Calculated properties

Crystal; System; Theory; Remark; Result
2H-MoTe₂ (space group P63/mmc) with Os replacing 4.17% of the Mo atoms (5.4×10²⁰ cm⁻³); bulk, supercell with neutral dopants, fixed undoped r2SCAN+rVV10 lattice, Wyckoff site symmetry mm2, spin-orbit coupling omitted; r2SCAN on r2SCAN+rVV10 geometries; "not checked against measurements; one dopant per cell can't show mixed charge states"; free carriers per dopant in the host bands 0.00
Si-substituted anatase TiO₂ (I41/amd) ([Si] = 1.8×10²¹ cm⁻³, 6.25% of Ti sites); periodic dopants in charge state q = 0, undoped lattice parameters from r2SCAN, w/o SOC; r2SCAN meta-GGA; not checked against measurements; free carriers per dopant in the host bands 0.00
heavily O-doped 4H-SiC (P6_3mc) with 6.25% substitution on the C sublattice (3.0×10²¹ cm⁻³); neutral dopants in a periodic supercell, hexagonal site with 4 Si neighbours, lattice fixed at the undoped host's r2SCAN values, site symmetry m, without spin-orbit coupling; TASK on r2SCAN geometries; "not checked against measurements; the structure may be peculiar to so small a cell; another form is close in energy, and other methods may prefer it; one dopant per cell can't show mixed charge states"; free carriers per dopant in the host bands 0.00
anatase-phase TiO₂ (space group I41/amd) with 3.12% of the Ti atoms replaced by Ge (9.1×10²⁰ cm⁻³); periodic dopants in charge state q = 0, undoped lattice parameters from r2SCAN, w/o SOC; LAK on r2SCAN geometries; not checked against measurements; free carriers per dopant in the host bands 0.00
W_Sn-doped Zn₂SnO₄ (P₄₁₂₂) at 12.5% site fraction, 1.5×10²¹ W/cm³; periodic dopants in charge state q = 0, undoped lattice parameters from r2SCAN, w/o SOC; HSE06 on r2SCAN geometries; "not checked against measurements; one dopant per cell can't show mixed charge states"; free carriers per dopant in the host bands 0.00
2H-WS2 (P63/mmc) with Cl on 1.56% of the S sites (5.7×10²⁰ cm⁻³); bulk layered crystal, periodic array of neutral dopants, at the undoped r2SCAN+rVV10 lattice, site symmetry m, no spin-orbit coupling; TASK on r2SCAN+rVV10 geometries; "not checked against measurements; another form is close in energy, and other methods may prefer it; one dopant per cell can't show mixed charge states"; free carriers per dopant in the host bands 0.00
4H-SiC (P63mc) with Te on 0.781% of the C sites (3.8×10²⁰ cm⁻³); periodic array of neutral dopants, site beside 4 Si (hexagonal), at the undoped r2SCAN lattice, site symmetry m, no spin-orbit coupling; TASK on r2SCAN geometries; "not checked against measurements; another form is close in energy, and other methods may prefer it; one dopant per cell can't show mixed charge states"; free carriers per dopant in the host bands 0.00
4H-SiC (P63mc) with V on 1.56% of the Si sites (7.6×10²⁰ cm⁻³); periodic array of neutral dopants, site beside 4 C (quasi-cubic), at the undoped r2SCAN lattice, site symmetry m, no spin-orbit coupling; LAK on r2SCAN geometries; "not checked against measurements; another form is close in energy, and other methods may prefer it; one dopant per cell can't show mixed charge states"; free carriers per dopant in the host bands 0.00
GaP (F-43m) with O on 3.12% of the P sites (7.7×10²⁰ cm⁻³); periodic array of neutral dopants, at the undoped r2SCAN lattice, no spin-orbit coupling; r2SCAN meta-GGA; "not checked against measurements; one dopant per cell can't show mixed charge states"; free carriers per dopant in the host bands 0.00
3C-SiC (space group F-43m) doped with 1.5×10²¹ cm⁻³ Pb occupying 3.12% of the C sites; periodic dopants in charge state q = 0, undoped lattice parameters from r2SCAN, w/o SOC; HSE06 on r2SCAN geometries; not checked against measurements; "free carriers per dopant in the host bands 0.00; calculated intrinsic band gap of the host material 2.223 eV; calculated HOMO–LUMO gap of the doped supercell over the sampled k-points 0.515 eV"
InSb (F-43m) with C replacing 1.56% of the In atoms (2.3×10²⁰ cm⁻³); neutral dopant repeated periodically, cell clamped at the dopant-free r2SCAN+rVV10 lattice, SO coupling ignored; LAK on r2SCAN geometries; "not checked against measurements; one dopant per cell can't show mixed charge states"; free carriers per dopant in the host bands 0.00
Ti-doped Ge (Fd-3m, 3.4×10²⁰ cm⁻³, 0.781 at.% substitutional Ti); periodic arrangement of neutral dopant atoms, undoped bulk r2SCAN cell dimensions, without spin-orbit coupling, E_CBM evaluated at L; TASK on r2SCAN geometries; not checked against measurements; free carriers per dopant in the host bands 0.00